[r²SCAN+rVV10] perovskite-type BaTiO3 in which strontium replaces 2 of the barium atoms and hafnium replaces 2 of the titanium atoms in 8 formula units, one quasi-random cell, stress-free, space group Cm (remark: not checked against measurements): mean bond distance around Hf = 2.063 Å, minimum bond length around Hf = 2.026 Å, Hf effective coordination number = 6, greatest distance of any Hf atom from its ideal site = 0.06 Å, greatest distance of any O atom from its ideal site = 0.09 Å